Computed values

Compound & Symmetry & Functional & Result \\
\hline
AlGaMnSe$_4$ & I-4 & r²SCAN+rVV10 & average Bader volume of Mn 15.2 Å³; average Bader volume of Ga 14.4 Å³; average Bader volume of Al 6.3 Å³; average Bader volume of Se 34.1 Å³ \\
Ir$_5$TaTi$_4$ & P4/mmm & r2SCAN & unscreened Drude plasma energy 5.14 eV; minimum principal-axis bare plasma energy ħω_p,min 4.64 eV; energy of the lowest-lying plasmon 13.30 eV; solar absorptance α$_s$ (opaque) 43 %; T$_{lum}$ (film thickness 10 nm) 14 %; energy width ΔE of the hyperbolic window 0.00 eV \\
CoNbRhZn & F-43m & r2SCAN & magnetic moment per atom 0.00 μB per atom \\
Tl2InPaF8 & I-4m2 & HSE06 & calculated electronic band gap 3.56 eV \\
AlCeCo & C2/m & r2SCAN & bulk modulus 88 GPa \\
C$_{15}$H$_{12}$N$_2$O$_6$ & P-1 & r²SCAN+rVV10 & CB effective mass m$_e$* at 14° from the a* direction 8.9 m0; m$_e$* at 10° from b 14 m0 \\
Cr$_2$K$_2$Se$_6$Si & C2/m & r²SCAN+rVV10 & formation energy -0.96 eV/atom \\
CuGa2Se3Br & Cm & r²SCAN+rVV10 & electron effective mass m* 0.21 m0 \\